| compound | space group | system | functional | remark | result |
|---|---|---|---|---|---|
| monoclinic SnMnSe4 | P2/m | sheet, layer number N = 1 | r2SCAN+rVV10 | - | magnetic moment 0.5 μ_B/atom |
| monoclinic Cu8Ni4Y | C2/m | neutral H interstitial (H_i), 26-atom supercell, referenced to the pure elements | PET-OMat-S (machine-learned potential) | - | defect formation enthalpy ΔH_f 0.0 eV |
| tetragonal Al3Fe4Ge | P4/mmm | Al-site Zn (Zn_Al) (site 2 of 2), 1 in every 12 substituted | DFT (PBEsol) | - | unit cell dimension a 2.846 Å; lattice parameter c 11.34 Å; mean distance between the dopant and its 8 nearest neighbours 2.481 Å; change in cell volume per atom 0.122 % |
| (1 1 0) orthorhombic Pd3Cs2S4 surface | Fmmm | film 5.4 angstroms in thickness | r2SCAN meta-GGA | - | mean nearest-neighbour (NN) spacing 2.539 Å; height difference between the highest and lowest nuclei in the film 5.746 Å; shortest interatomic contact 2.232 Å |
| pseudobrookite-type Ti2MgO5 | - | Mg-site Ga (Ga_Mg), 1 in every 6 substituted | MS1 | - | total spin magnetic moment of the cell 1 Bohr magnetons; maximum local spin moment 0.114 Bohr magnetons |
| NbCu2 | P63/mmc | neutral Cu-on-Nb antisite, 36-atom cell | r2SCAN meta-GGA | - | density of states within about 0.4 eV of the Fermi energy 0.972 states/eV per atom |
| Ba3LaRu2O9 | P63/mmc | neutral O interstitial, 30-atom cell | HLE17 | - | total spin magnetic moment of the cell 7.995 Bohr magnetons; maximum local spin moment 1.845 Bohr magnetons |
| cubic Ir3V | Pm-3m | - | r2SCAN+SOC | - | density of states within about 0.4 eV of the Fermi energy 0.612 states/eV per atom |
| LaZrTe3 | C2/m | (001) surface, 9.4 Å film | N12 | - | work function 4.2 eV |
| (10-10) trigonal AlGa5N3As3 surface | P31m | film 10.7 angstroms in thickness | PET-MAD-S 1.6 (machine-learned potential) | - | γ_surf -0.1 J m-2 |
| (1 0 0) tetragonal Sn3Ru4Sc surface | I4/mmm | film 11.2 angstroms in thickness | SOGGA | - | work function 4.5 eV |
| rhombohedral ordered InP0.75Sb0.25 | R3m | neutral Sb-site vacancy (V_Sb), calculated in a cell of 32 atoms | mBEEF | doubtful | total spin magnetic moment of the cell 0.491 Bohr magnetons; maximum local spin moment 0.055 Bohr magnetons |
| orthorhombic AuAgCs2Br3Cl3 | Fmm2 | - | r2SCAN meta-GGA | - | E_form -1.3 eV/atom |
| trigonal TaW2VS8 | P3m1 | neutral O interstitial (O_i), calculated in a cell of 36 atoms | DFT (PBEsol) | - | density of states within about 0.4 eV of the Fermi energy 0.317 states/eV per atom; spin polarization near the Fermi level -12.79 %; total spin magnetic moment of the cell 2.601 Bohr magnetons; maximum local spin moment 1.050 Bohr magnetons |
| LiCaTlSn | F-43m | - | r2SCAN meta-GGA | - | unit cell dimension a 7.406 Å; crystal density 6.051 g/cm^3; mean nearest-neighbour (NN) spacing 3.207 Å; mean bond length at the Li site for 8-fold coordination 3.207 Å |
| trigonal Ba2BO3Br | P-3m1 | - | DFT (PBEsol) | - | calculated maximum gap around the Fermi energy 3.487 eV; calculated HOMO-LUMO gap 3.487 eV |
| (1 1 0) tetragonal Ni2PdCo surface | P4/mmm | film 7.3 angstroms in thickness | HSE12s | doubtful: the cells may be in different spin or electronic states, so their differences needn't come from the stated change | work function 4.2 eV |
| tetragonal IrTa8 | I4/mmm | neutral Ta-site vacancy (V_Ta) (14-fold site), calculated in a cell of 27 atoms | DFT (PBEsol) | - | density of states within about 0.4 eV of the Fermi energy 0.977 states/eV per atom |
| SnGeTe | P21/m | - | optB88-vdW | - | density of states within about 0.4 eV of the Fermi energy 0.255 states/eV per atom; E_mix (ref. Sn2Te and Ge2Te, both Cmcm) 68.87 meV per atom |
| orthorhombic Sn2Ni | Pnma | - | HSE06 hybrid DFT | - | calculated electronic band gap 0.0 eV |
| tetragonal ordered Y3In0.75Al0.25 | P4/mmm | In-site Zn (Zn_In) (site 2 of 2), 1 in every 6 substituted | r2SCAN meta-GGA | - | density of states within about 0.4 eV of the Fermi energy 1.166 states/eV per atom |
| monoclinic W4Lu3YN12 | C2 | - | HSE06 hybrid DFT | - | mean bond length at the Y site for 6-fold coordination 2.366 Å; mean bond length at the Lu site for 6-fold coordination 2.363 Å |
| (0 1 0) monoclinic ordered PbS0.2Se0.4Te0.4 surface | C2/m | film 6.6 angstroms in thickness | DFT (PBEsol) | - | γ_surf 0.5 J m-2 |
| (0 0 1) monoclinic FeAsSe surface | P21/c | film 10.8 angstroms in thickness | HISS | doubtful: it includes the strain energy of another functional's geometry | γ_surf 0.6 J m-2 |